crystal, space group, system, functional, remark, result
Ta3NbMo2, I4/mmm, I4/mmm order with 67% unlike pairs, PET-OMAD-S (machine-learned potential), -, volume 16.7 Å³/atom
HgZn4S2Se3, R3m, "-2.4% biaxial strain in the (10-10) plane, other dimensions held", DFT (r2SCAN), -, "energy relative to the unstrained cell 13.72 meV/atom; mean in-plane stress, positive in tension -4.111 GPa"
Rb2AgCl, Cmcm, -, SevenNet-0 (machine-learned potential), -, formation energy -1.04 eV/atom
CoNi3Si4, Pmc21, -3% biaxial strain in the (001) plane, DFT (r2SCAN), -, "density of states within about 0.4 eV of the Fermi level 0.263 states/eV per atom; energy relative to the unstrained cell 19.06 meV/atom; mean in-plane stress, positive in tension -9.216 GPa"
Cd5S4Se, R3m, +1% biaxial strain in the (0001) plane, DFT (r2SCAN), -, lattice constant a 4.236 Å; lattice constant c 50.96 Å; density 4.839 g/cm³; mean distance to the nearest neighbour 2.562 Å; shortest distance from S to its first shell of neighbours 2.548 Å; longest distance from S to its first shell of neighbours 2.570 Å
Si3Ge5O16, P1, at 3 GPa, DFT (r2SCAN), -, longest distance from Si to its first shell of neighbours 1.633 Å; change in volume -3.637 %
Cs2NbO3F, I4mm, -, vdW-DF2, doubtful, mean electron effective mass 0.48 m_e
SrCuSe2, Cmcm, -, DFT (r2SCAN), -, longest distance from Cu to its first shell of neighbours 2.439 Å
Sn3Sb4, P-43m, at 2 GPa, MACE-MPA-0 (machine-learned potential), -, volume 33.0 Å³/atom
D019 Fe3Ga, P63/mmc, -1% biaxial strain in the (0001) plane, DFT (PBEsol), -, net magnetic moment 1.57 μB/atom
WMoSi3C5, R3m, -, DFT (r2SCAN), -, volume 11.4 Å³/atom
SrCaY4O8, F-43m, "-2.4% biaxial strain in the (001) plane, other dimensions held", DFT (PBEsol), -, calculated band gap 4.09 eV